Calculated properties

r2SCAN, with independent particles gives Fe9Co2 (C2/m) (gap: HSE06, wavelength: 193, period: 100, width: 30, height: 150) a n (film, λ = 193 nm) of 0.84 and a film extinction coefficient at 193 nm of 1.62.